DFT results

When the La-Pb-Bi compound La2PbBi in Pmmn, orthorhombic is calculated with r2SCAN+rVV10, the ΔE_f is -1.04 eV/atom.